DFT results

Ba3Ag2Sn2 (C2/m, monoclinic) by r²SCAN => heat of formation -0.56 eV/atom
Pd3AuCu2Sn8 (Pm, monoclinic) by HSE06 => heat of formation -0.29 eV/atom
SnCd2HgSe4 (I-4, tetragonal) by HSE06 => heat of formation -0.46 eV/atom
Nb3WMo4 (P4/mmm) by LDA => heat of formation -0.12 eV/atom
NbFe2Te3 (P21/m) by HSE06 (remark: doubtful: it includes the strain energy of another functional's geometry) => heat of formation -0.35 eV/atom
Sc3In2Te6 (C2/m, monoclinic) by TM (remark: doubtful: it includes the strain energy of another functional's geometry) => heat of formation -0.91 eV/atom
ScPtIn2 (I4/mmm, tetragonal) by r²SCAN => heat of formation -0.70 eV/atom
TaTiNb2Zn12 (I4/mmm) by PBEsol => heat of formation -0.16 eV/atom
Cs2Rb2K4Pd3PtTe8 (P1, triclinic) by rev-vdW-DF2 (remark: doubtful: it includes the strain energy of another functional's geometry) => heat of formation -0.77 eV/atom
CoTeMoO6 (P21212, orthorhombic) by r²SCAN (remark: not the ground state; doubtful: it includes the strain energy of another functional's geometry) => heat of formation -1.56 eV/atom
In4GaPAs4 (Cm) by HSE06 => heat of formation -0.37 eV/atom
Si3C2 (Imm2) by LDA => heat of formation -0.02 eV/atom
HfRhNiZn (I-4m2, tetragonal) by MACE-MPA-0 (machine-learned potential) => heat of formation -0.60 eV/atom
Sr4CaCdN2Bi2 (P4/mmm, tetragonal) by HSE06 => heat of formation -0.82 eV/atom
Cs2K3NaI6 (Cm) by MACE-MPA-0 (machine-learned potential) => heat of formation -1.59 eV/atom
RbCaVI5Cl (P1, triclinic) by PBEsol => heat of formation -1.34 eV/atom
MgHfZn2 (Fm-3m, cubic) by HSE06 (remark: doubtful: it includes the strain energy of another functional's geometry) => heat of formation -0.10 eV/atom
TiW5PtAl (Pmm2, orthorhombic) by r2SCAN+SOC => heat of formation -0.12 eV/atom
Ti6RuCu5 (Cmm2, orthorhombic) by r2SCAN+rVV10 => heat of formation -0.16 eV/atom
WCr (Imma) by LDA (remark: doubtful: it includes the strain energy of another functional's geometry) => heat of formation 0.10 eV/atom
Ti4CN2 (P1, triclinic) by PET-OMAD-S (machine-learned potential) => heat of formation -1.46 eV/atom
VSn4Se10 (C2/m), sheet, 1 layer by rVV10 => heat of formation -0.23 eV/atom
Ga5Sb3Se3 (Pmm2) by r²SCAN => heat of formation -0.41 eV/atom
Sc3CoCu2 (P4/mmm, tetragonal) by r²SCAN => heat of formation -0.31 eV/atom
TiV5Pd3 (Fmm2) by HSE06 (remark: doubtful: it includes the strain energy of another functional's geometry) => heat of formation -0.13 eV/atom
Y2LuScO6 (P21/c) by PBEsol => heat of formation -3.59 eV/atom
RuInI6 (C2, monoclinic) by MACE-MPA-0+D3(BJ) (machine-learned potential) => heat of formation -0.65 eV/atom
Hf2ZrS3Se3 (R3, rhombohedral) by r2SCAN+D3(BJ) => heat of formation -1.73 eV/atom
Ga2NP (Pmc21, orthorhombic) by HSE06 => heat of formation -0.35 eV/atom
NaCu4SeS3 (P3m1) by PBEsol => heat of formation -0.39 eV/atom
YTiO3 (R3c, rhombohedral) by LDA (remark: doubtful: it includes the strain energy of another functional's geometry) => heat of formation -3.56 eV/atom
TaCo5 (Cmmm) by PBEsol => heat of formation -0.11 eV/atom